First-principles data

[DFT-HSE06] monoclinic OsRu2Pd4 (C2/m): energy of formation = 0.2 eV per atom
[WC] Bi2YInO6 (Pc) (remark: doubtful: it includes the strain energy of another functional's geometry): energy of formation = -1.9 eV per atom
[r²SCAN+D3(BJ)] tetragonal BaAuIn3 (I4mm): energy of formation = -0.6 eV per atom
[DFT-HSE06] monoclinic Sc2CuGa2 (C2/m) (remark: doubtful: it includes the strain energy of another functional's geometry): energy of formation = -0.6 eV per atom
[PET-OMat-S (machine-learned potential)] Ti4Mn2Rh4Au2Al3Ga (Fmm2): energy of formation = -0.7 eV per atom
[PET-OMat-S (machine-learned potential)] VGe (P213): energy of formation = -0.2 eV per atom
[DFT-HSE06] monoclinic Ca2LaInS4 (P2/m): energy of formation = -1.8 eV per atom
[DFT-HSE06] monoclinic CaGa4O7 (C2/c): energy of formation = -2.2 eV per atom
[DFT-r2SCAN] chalcopyrite CuBSe2 (I-42d): energy of formation = -0.2 eV per atom
[DFT-r2SCAN] CaC6 (P63/mmc): energy of formation = -0.2 eV per atom
[SevenNet-0 (machine-learned potential)] rhombohedral GaAlSe3 (R3c): energy of formation = -0.6 eV per atom
[DFT-r2SCAN] orthorhombic PtGeTe (Pca2_1): energy of formation = -0.5 eV per atom
[DFT-PBEsol] cubic Mg2GeO4 (Fd-3m): energy of formation = -2.5 eV per atom
[vdW-DF2] tetragonal Ti3PdNi2 (P4/mmm) (remark: doubtful: it includes the strain energy of another functional's geometry): energy of formation = -0.4 eV per atom
[r²SCAN+SOC] tetragonal Au2AgZn (P4/mmm): energy of formation = -0.2 eV per atom
[DFT-r2SCAN] orthorhombic VPt2Pd6 (Fmmm): energy of formation = -0.2 eV per atom
[PET-OMAD-S (machine-learned potential)] tetragonal W4Os8Ga3Sn (I4/mmm): energy of formation = 0.1 eV per atom
[MS0] Pd2CuAl (I4/mmm) (remark: doubtful: it includes the strain energy of another functional's geometry): energy of formation = -0.7 eV per atom
[SevenNet-l3i5 (machine-learned potential)] orthorhombic Mg2CdAg3Cu2 (C222): energy of formation = -0.1 eV per atom
[DFT-r2SCAN] orthorhombic CsRb2CdF5 (Immm): energy of formation = -2.8 eV per atom
[DFT-HSE06] tetragonal TiTaCu (P4/nmm) (remark: doubtful: it includes the strain energy of another functional's geometry): energy of formation = 0.0 eV per atom
[DFT-r2SCAN] GaPbIO6 (P312): energy of formation = -1.1 eV per atom
[DFT-r2SCAN] tetragonal PdAu4Ag3 (I4/mmm): energy of formation = -0.1 eV per atom
[N12] orthorhombic ordered Mn2IrRh2PtAl0.5Ga1.5 (Fmm2) (remark: doubtful: it includes the strain energy of another functional's geometry): energy of formation = -0.5 eV per atom
[DFT-HSE06] monoclinic ZnSnAsSb (Cc): energy of formation = -0.2 eV per atom
[r²SCAN+rVV10] HfMn (Fd-3m) (remark: doubtful: it includes the strain energy of another functional's geometry): energy of formation = 0.0 eV per atom
[DFT-HSE06] cubic NiAg7Al8 (Pm-3m): energy of formation = 0.0 eV per atom
[PET-OMat-S (machine-learned potential)] C15 NbCr2 (Fd-3m): energy of formation = 0.0 eV per atom [lab value: formation enthalpy = -5 kcal/mol (298 K)]
[MACE-MPA-0 (machine-learned potential)] trigonal CsMnBiCl6 (P312): energy of formation = -1.4 eV per atom
[vdW-DF2] MgZn3O4 (Cmcm) (remark: doubtful: it includes the strain energy of another functional's geometry): energy of formation = -2.0 eV per atom
[PET-OMat-S+D3(BJ) (machine-learned potential)] rhombohedral MgBi2Te4 (R-3m): energy of formation = -0.4 eV per atom
[DFT-r2SCAN] tetragonal Ta2MoGa2 (P4/mbm): energy of formation = -0.3 eV per atom